Simulation summary

crystal	symmetry	method	formation energy [eV atom⁻¹]
SrPd2Al3	P6/mmm	MS-B86bl	-0.70